{"formula": "ordered Ba₀.₅Ca₀.₅TiO₃", "sg": "P4/mmm", "xc": "HSE06+D3(BJ)", "theoretical energy band gap [eV]": 3.33}
{"formula": "Hf1 O5 Sc2", "sg": "Cmc2₁", "case": "uniaxial strain ∥ [100]: -2.4%", "xc": "MACE-MPA-0 (machine-learned potential)", "strain energy [meV atom⁻¹]": 4.404, "σ_uniaxial (tensile > 0) [GPa]": -4.203}
{"formula": "Al1 Cu1 Pt1", "sg": "F4̄3m", "xc": "GGA-PBE", "remark": "without LO-TO splitting", "highest phonon wavenumber at q = 0 (without LO–TO splitting) [1/cm]": 259}
{"formula": "ordered PbHf₀.₅Ti₀.₅O₃", "sg": "P4mm", "case": "under biaxial strain of +1.5% in the (100) plane", "xc": "r²SCAN", "reciprocal of the direction-averaged inverse hole effective mass [m0]": 0.577, "strain energy [meV atom⁻¹]": 4.142, "mean in-plane stress σ_∥ (positive = tensile) [GPa]": 3.172}
{"formula": "dwornikite (H₂NiSO₅)", "case": "uniaxial strain ∥ [001]: +1%", "xc": "LDA", "net magnetic moment μ [μ_B/atom]": 0.22}
{"formula": "Sr2ZrSnO6", "sg": "I4/m", "xc": "AM05", "cell volume per atom [Å3/atom]": 13.6}
{"formula": "In2AlSb3", "sg": "C2221", "xc": "r²SCAN", "arithmetic mean of the Voigt and Reuss shear moduli [GPa]": 25.61, "Young's modulus E in the Hill approximation [GPa]": 65.13, "ν_VRH": 0.271, "hardness (Vickers, empirical estimate) [GPa]": 3.867, "isotropic aggregate V_P [km s⁻¹]": 3.963}
{"formula": "F7 Rb3 Ti1", "sg": "P4/mbm", "xc": "GGA-PBE", "remark": "doubtful: the differences between the cells may be largely numerical noise or rounding", "reciprocal of the direction-averaged inverse hole effective mass [m0]": 5.001}
{"formula": "Nd2Li3Ag", "sg": "R-3m", "case": "+2% uniaxial strain along [0001]", "xc": "GGA-PBEsol", "remark": "doubtful: the cells may be in different spin or electronic states, so their differences needn't come from the stated change", "density of states N(E) averaged over approximately E_F ± 0.2 eV [states/eV per atom]": 2.667, "degree of spin polarisation around E_F [%]": 73.32, "maximum local spin moment [μB]": 3.420, "strain energy [meV atom⁻¹]": -1.547}
{"formula": "ordered Nb₀.₅Ta₀.₅Mo", "sg": "Fm3̄m", "xc": "rSCAN", "remark": "doubtful: it includes the strain energy of another functional's geometry", "formation enthalpy [eV per atom]": -0.16}
{"formula": "Ba3 O9 Ti2 Zr1", "sg": "Cmmm", "xc": "r²SCAN+rVV10", "remark": "doubtful: it includes the strain energy of another functional's geometry", "formation enthalpy [eV per atom]": -3.59}
{"formula": "La2 Li1 Rh2", "sg": "P4/mbm", "xc": "PET-OMAD-S (machine-learned potential)", "bulk elastic modulus [GPa]": 68}
{"formula": "ordered InP₀.₄As₀.₆", "sg": "Imm2", "case": "under biaxial strain of -1% in the (010) plane", "xc": "GGA-PBE", "minimum optical phonon frequency ω_min at the Γ point (imaginary modes negative) [1/cm]": 45.11}
{"formula": "Mn1 Zn1", "sg": "Pm3̄m", "xc": "GGA-PBE", "net magnetic moment μ [μ_B/atom]": 1.39}
{"formula": "Se4 Sn1 Ti1", "sg": "P2/m", "xc": "rVV10", "formation enthalpy [eV per atom]": -0.64}
{"formula": "ScGeInTe4", "case": "sheet", "xc": "PBE+D2", "remark": "doubtful", "electron work function [eV]": 5.01}